First-principles data

We ran DFT-r2SCAN on Cu_Ni in Mg2 Ni1 O4 (Imma) (1 in every 4 substituted) and found that its calculated energy of the lowest unoccupied state relative to the highest occupied state is 0.053 eV.
We ran DFT-r2SCAN on Au_Cu in tetragonal Cu₂CdGeSe₄ (doped with 12.5% gold) and found that its calculated energy of the lowest unoccupied state relative to the highest occupied state is 0.052 eV.
We ran BEEF-vdW on Mo1 N16 Pt7 (P1̄) (distant dopant pair) (remark: doubtful: the moment doesn't fit the electron count, so bands are partly filled on this k-mesh) and found that its calculated energy of the lowest unoccupied state relative to the highest occupied state is 0.000 eV.
When Si substituting for V in alpha-Cu3V2O8 (P-1) (1 in 4) is calculated with M06-SX, the calculated energy of the lowest unoccupied state relative to the highest occupied state is 1.730 eV, the net spin magnetic moment per cell is 5 Bohr magnetons and the maximum atom-resolved spin moment is 0.790 Bohr magnetons.
When Bi substituting for Si (site 1 of 3) in SnSi7Ge8 (P3m1) (14.3% Bi) is calculated with DFT-HSE06, the calculated energy of the lowest unoccupied state relative to the highest occupied state is 0.000 eV.
We ran DFT-r2SCAN on Sc_Pd in L12 Pd₃Sn (1 in every 24 substituted) and found that its calculated energy of the lowest unoccupied state relative to the highest occupied state is 0.000 eV.
When neutral Teᵢ in Ba1 Fe1 O6 Te1 (P312) (27-atom host supercell) is calculated with DFT-HSE06, the calculated energy of the lowest unoccupied state relative to the highest occupied state is 0.000 eV, the net spin magnetic moment per cell is 14 Bohr magnetons and the maximum atom-resolved spin moment is 4.165 Bohr magnetons.
We ran DFT-PBEsol on neutral Vac_F in perovskite KVF₃ (40-atom host supercell) (remark: not the ground state) and found that its calculated energy of the lowest unoccupied state relative to the highest occupied state is 0.000 eV.